First-principles data

[HSE06 on r²SCAN geometries] amorphous In-Ga-Zn oxide (In:Ga:Zn = 4:2:3), O atom (bonded to 1 In and 3 Zn; 3.36 Å from the defect) at interstitial H (charge +1; as a hydroxyl; nearest metals Zn at 2.3 Å, Zn at 2.4 Å, Zn at 2.8 Å, In at 2.9 Å and Zn at 2.9 Å) (remark: such values missed their lab check; a learned potential made the glass): C_Q(¹⁷O) = -3.12 MHz
[ωB97M-V//ωB97X-D3(BJ)] gaseous Sb(SH), name: (sulfanyl)antimony (remark: the singlet is spin-contaminated, so the true gap is probably about twice this): ΔE_elec(singlet − triplet) = 0.18 eV
[r²SCAN] P21/c monoclinic phase of HfO2 with Be dopants at 3.12% of cation sites and charge-neutralizing O vacancies at 1.56% of sites, polar-phase (111) in-plane lattice, ε∥ = +2%, this phase in its lowest-energy epitaxial orientation, single quasirandom Hf31BeO63 supercell (remark: not checked against measurements): smallest pseudocubic lattice constant = 4.936 Å, intermediate pseudo-cubic cell parameter = 5.122 Å, maximum pseudocubic lattice parameter = 5.311 Å
[a mean-field microkinetic model on RPBE//rev-vdW-DF2 (worse than guessing on published processes)] thermal ALD of WSi2 on Si-terminated tetragonal WSi2(112) from W(C6H6)2, then Si3H8, doses: 10 Pa for 2 s then 100 Pa for 10 s, with 5 s purges (remark: this model missed its lab check; the model has no sink for the precursor's carbon, so any that stays limits growth; saturation is unsure, as dense layers rebuild the surface; no growth of WSi2; that may be false, as this functional puts deposition too far uphill): net Si atom uptake per ALD cycle at 100 °C = 0.00 atoms/nm², net W atom uptake per ALD cycle at 100 °C = 0.00 atoms/nm², net Si atom uptake per ALD cycle at 200 °C = 0.00 atoms/nm², net W atom uptake per ALD cycle at 200 °C = 0.00 atoms/nm², net Si atom uptake per ALD cycle at 300 °C = 0.00 atoms/nm², net W atom uptake per ALD cycle at 300 °C = 0.00 atoms/nm²
[r²SCAN] 4H-SiC (P63mc), S on Si's site, 4H polytype, charge -2, on the Si site with 4 C at 1.88 to 1.89 Å: mean QTAIM charge q(C) of 2 atoms 1.9 Å from the centre of the defect = -2.15 e, q_Bader(C) for one atom 2.3 Å from the defect center = -2.48 e, q_Bader(Si) for one atom 2.6 Å from the defect center = 2.74 e, mean QTAIM charge q(Si) of 2 atoms 2.7 Å from the centre of the defect = 2.75 e, q_Bader(C) for one atom 2.7 Å from the defect center = -2.60 e, mean QTAIM charge q(Si) of 4 atoms 3.1 Å from the centre of the defect = 2.73 e
[RPBE on r²SCAN+rVV10 geometries] one Cs atom on free-standing monolayer 1H-MoS2 with a vacancy of one Mo and three of its S neighbours (cut from the upper face) (remark: not checked against measurements): ΔE‡ for downward passage through the sheet, relative to the landing site on the upper face = 5.41 eV, bottom-to-top penetration barrier (Eb) from the as-landed adsorbed state = 5.40 eV
[HSE06-D3(BJ)//r²SCAN+rVV10] uncovered monoclinic HfO2 (001), etch step HCl(g) → Cl (on 2 Hf) + H (on 1 O) (HCl splitting its H-Cl bond, starting over Hf and O), surface unit cell of 1.06 nm² (remark: not checked against measurements; the surface is metastable, as it has a lower form): ΔE_rxn (separated reactants → product) = -2.38 eV
[HSE06 on r²SCAN geometries] amorphous indium gallium oxide with an atomic In:Ga ratio of 1:1, In atom (bonded to 5 O at 2.04 to 2.16 Å) (the lower in coupling of 2 such), melt-quench model no. 4, without defects (remark: such values missed their lab check, which had only other elements; a learned potential made the glass; the sign means little, as η is near 1): C_Q(¹¹⁵In) = -189 MHz
[r²SCAN+rVV10//rev-vdW-DF2] VSi2 (11-20) surface (No. 180), outer planes as cut: VSi2/V2Si2/Si2/VSi2 at depths of 0.0/1.1/1.2/2.3 Å (remark: not checked against measurements): surface energy per unit area = 2.56 J m⁻²
[transition-state theory on r²SCAN+rVV10] non-crystalline Si3N4 with 4.3 surface NH2 and 4.3 surface NH per square nanometer, MoCl5 adsorbed on a full inhibitor layer of benzenethiol (bound by PhSH + NH2* → C6H5S* + NH3; 3.4 per nm²), 1.16 nm² surface unit cell (remark: not checked against measurements; one patch of a glass that a learned potential made; the slab has a lower form; with estimated vibrations): log10 k_des (k_des in s⁻¹) for desorption of the intact molecule at 250 °C = 12.3
[r²SCAN] an O vacancy in amorphous In2O3, mean over samples (remark: a learned potential made the glass; not checked against measurements; the RPA puts such levels lower in energy; some of its traps are shallow in r2SCAN, and may ionise in a larger cell): CTL (+2/0) depth from the CBM, most stable site at each charge = -0.70 eV
[ωB97M-V//ωB97X-D3(BJ)] gas-phase dissociative ionization e⁻ + Ta(NtBu)(NEtMe)2 → Ta(NEtMe)2⁺ (rearranged) + NtBu + 2 e⁻ (remark: not checked against measurements; a ground state's spin is unsure): thermodynamic threshold energy at 0 K = 11.38 eV
[ωB97X-D3(BJ)] gaseous AuCl(PH3)⁻, doublet, anion of: chloro(phosphine)gold (remark: the ion may have a lower form): Au partial atomic charge (Hirshfeld) = -0.08 e, Cl partial atomic charge (Hirshfeld) = -0.55 e, Hirshfeld partial charge on the phosphine ligand = -0.37 e, net Hirshfeld spin population at the Au site = 0.27, net Hirshfeld spin population at the Cl site = 0.07, net spin on coordinated PH₃ by Hirshfeld partitioning = 0.66
[DD-RSH-CAM] zircon (ZrSiO4), Gd-for-Zr substitution (Gd(Zr)) (remark: a lower state may be missing; a charge may not be stable; the carriers may be the host's own; this method missed its lab check; 4f levels left out): (+/0) donor level above the valence band = 1.33 eV, donor ionization energy (+/0) = 6.65 eV
[r²SCAN+rVV10] AlN(10-10), with one NH2 on each top Al and one H on each top N, band of the wag of NH2 bonded to Al and Mo (mixed with the twist of NH2 bonded to Al and Mo; one mode per cell) at the reacting site after the step N-H* + MoO2Cl2 → N-MoO2Cl* + HCl, 0.9 nm² cell (remark: the product may have lower forms): share of the assigned vibration in the band = 65 %
[transition-state theory on rev-vdW-DF2//r²SCAN+rVV10] bare cubic TaN(100), distorted, MoF6 adsorbed, 1.54 nm² surface unit cell (remark: not checked against measurements; a structure isn't fully relaxed; its electronic state is in doubt; the ideal slab's distortion is peculiar to this cell): activation energy for molecular desorption from the Arrhenius equation at 250 °C = 4.82 eV, log10 k_des (k_des in s⁻¹) for desorption of the intact molecule at 150 °C = -39.0, log10 k_des (k_des in s⁻¹) for desorption of the intact molecule at 250 °C = -28.0, log10 k_des (k_des in s⁻¹) for desorption of the intact molecule at 350 °C = -20.6, log10 k_des (k_des in s⁻¹) for desorption of the intact molecule at 450 °C = -15.2
[optB88-vdW//rev-vdW-DF2] decomposition of Si2H6* to SiH3SiH2* + H* over silicon-terminated tetragonal MoSi2(112) with preadsorbed oxygen (7.3 atoms/nm²), 1.24 nm² surface supercell (remark: not checked against measurements; the surface itself rearranges; the layer rearranges into a lower form than its reference; the layer has a lower arrangement that the search missed; may include a further rebuilding of the surface): ΔrE for separately adsorbed species = -0.70 eV
[ωB97M-V//ωB97X-D3(BJ)] gas-phase dissociation MoCl2(PMe3)2⁺ → MoCl(PMe3)2⁺ + Cl (remark: not checked against measurements; a ground state's spin is unsure): dissociation energy D_0 = 3.82 eV
[rev-vdW-DF2] substitutional Ni at the Co site 3.8 Å below the Si-terminated CoSi2(111) surface: Δz of Ni from the topmost clean-surface atoms (positive outward) = -3.77 Å, Ni off-centering distance = 0.01 Å, nearest-neighbor Ni–Si distance = 2.34 Å, QTAIM charge of Ni = -1.06 e, largest atomic displacement in the host lattice = 0.05 Å
[HSE06 (partly with r²SCAN force constants) + T-matrix and Boltzmann transport] diamond-cubic Ge (No. 227), H in an interstitial position (H(i)), 1E20 defects/cc, defect charge -1, free-carrier scattering off (remark: the same calculation in r2SCAN missed its lab check on dopants that give free carriers; from a small supercell, whose images affect the defect strongly): mean phonon scattering rate at 0.5 THz due solely to defect-induced IFC changes = 0.020 ns⁻¹, mean phonon scattering rate at 1 THz due solely to defect-induced IFC changes = 0.40 ns⁻¹, mean phonon scattering rate at 1.5 THz due solely to defect-induced IFC changes = 5.0 ns⁻¹, mean phonon scattering rate at 2 THz due solely to defect-induced IFC changes = 44 ns⁻¹, mean phonon scattering rate at 3 THz due solely to defect-induced IFC changes = 26 ns⁻¹, mean phonon scattering rate at 4 THz due solely to defect-induced IFC changes = 17 ns⁻¹
[rev-vdW-DF2] reaction Rh(CH3CH(CH2)CH3)F* → RhF* + CH3CH(CH2)CH3* on Al/Rh-terminated RhAl(110) (remark: this method missed its lab check; further bonds break past the saddle): ETS − EIS, with the adsorbed reactant as initial state = 0.82 eV
[HSE06-D3(BJ)//r²SCAN+rVV10] clean Si(001)-(2×1) with a subsurface Ge atom under the reaction site, reaction AsH3(g) → AsH2* + H* (dissociative adsorption) at the two atoms of one dimer (bare Si and bare Si), surface cell area 2.36 nm² (remark: r2SCAN+rVV10 missed its lab check on barriers): ΔE‡ (from the adsorbed state) = 0.65 eV, ΔETS with reactants at infinite separation as reference = -0.57 eV, reverse activation barrier Ea(rev) = 2.05 eV
[rev-vdW-DF2] MoO2Cl2* + H* → MoO2Cl* + HCl* on Mo(110) (10.7 H/nm² precoverage), 1.12 nm² surface supercell (remark: this method missed its lab check on clean surfaces' barriers; the layer rearranges into a higher form than its reference, and a lower one may exist; it may split as it lands; only an estimate, as no saddle converged): ETS − EIS, with the reactants adsorbed separately as the initial state = 2.15 eV
[rev-vdW-DF2 on r²SCAN+rVV10 geometries] single Au atom on free-standing graphene with a double vacancy in its 555-777 reconstruction (remark: the same calculation in r2SCAN+rVV10 missed its lab check): binding strength at the deepest site, measured from the isolated atom (positive if bound) = 1.25 eV, transition-state energy for penetration relative to the free atom = 3.59 eV, energy of the most strongly bound site measured from the adatom state on the pristine sheet = -0.87 eV, ETS for penetration vs. adatom on the pristine sheet = 3.96 eV